tetragonal ZrTiS4 [I-4m2] by DFT (LDA) -> volume 20.4 Å³/atom
orthorhombic K5AuO2I2 [Pbam], at 4 GPa by PBE0 -> calculated Eg^dir 4.722 eV
monoclinic Ge3Si5 [Cm] by DFT (LDA) -> conduction-band effective mass 0.26 m0
RbCuAlN2 [P-4m2] by DFT-PBEsol (remark: doubtful: it includes the strain energy of another functional's geometry) -> formation energy -0.15 eV atom⁻¹
tetragonal MgGeO2 [P4/nmm] by rev-vdW-DF2 -> conduction-band effective mass 0.44 m0
trigonal In2Al2PSb3 [P3m1] by PET-OMAD-S (machine-learned potential) -> lowest optical phonon frequency at Γ (imaginary shown as negative) 33.17 cm-1
TiWN2 [R-3m] by DFT (LDA) -> DOS within ~0.2 eV of EF 0.537 states/eV per atom, mean Fermi speed 6.007 10⁵ m/s
trigonal Ge7Sn [P3m1], +1.5% biaxial strain in the (0001) plane by SevenNet-l3i5 (machine-learned potential) -> volume 25.6 Å³/atom